DFT results

When Sc2BiTe [P63/mmc] is calculated with the RPA on formation and cohesion (on r²SCAN's orbitals), the formation energy by the RPA is -1.06 eV per atom and the cohesive energy by the RPA is 4.21 eV per atom. When Pd5TlGe [P4/mmm] is calculated with the RPA on formation and cohesion (on r²SCAN's orbitals), the formation energy by the RPA is -0.39 eV per atom and the cohesive energy by the RPA is 3.81 eV per atom. When SrMn2P2 [P-3m1] is calculated with the RPA on formation and cohesion (on r²SCAN's orbitals) (remark: from α-Mn), the formation energy by the RPA is -0.93 eV per atom. We ran the RPA on formation and cohesion (on r²SCAN's orbitals) on hexacelsian (barium aluminosilicate) [P-3] and found that its formation energy by the RPA is -3.33 eV per atom and its cohesive energy by the RPA is 6.16 eV per atom. In the lab, BaAl2Si2O8 (phase not stated) shows a formation enthalpy of -4222.1 kJ/mol, or -3.3661 eV/atom (298 K). When Ti5Fe3C [P4/mmm] is calculated with the RPA on formation and cohesion (on r²SCAN's orbitals) (remark: from hcp Ti and ferromagnetic bcc Fe), the formation energy by the RPA is -0.43 eV per atom. When LaYIn4 [Amm2] is calculated with the RPA on formation and cohesion (on r²SCAN's orbitals) (remark: from fcc In), the formation energy by the RPA is -0.53 eV per atom. When AlSiCN [P3m1] is calculated with the RPA on formation and cohesion (on r²SCAN's orbitals), the formation energy by the RPA is -0.94 eV per atom and the cohesive energy by the RPA is 5.83 eV per atom. We ran the RPA on formation and cohesion (on r²SCAN's orbitals) on MgB7 [Imma] and found that its formation energy by the RPA is -0.16 eV per atom and its cohesive energy by the RPA is 5.22 eV per atom. We ran the RPA on formation and cohesion (on r²SCAN's orbitals) on Ca3Sn [Pnma] (remark: from white Sn) and found that its formation energy by the RPA is -0.48 eV per atom. We ran the RPA on formation and cohesion (on r²SCAN's orbitals) on Ba2LaTaO6 [P21/c] and found that its formation energy by the RPA is -3.35 eV per atom. When AlVO3 [R-3] is calculated with the RPA on formation and cohesion (on r²SCAN's orbitals), the formation energy by the RPA is -2.90 eV per atom. When Sr2TiO3 [Immm] is calculated with the RPA on formation and cohesion (on r²SCAN's orbitals) (remark: from hcp Ti), the formation energy by the RPA is -2.92 eV per atom.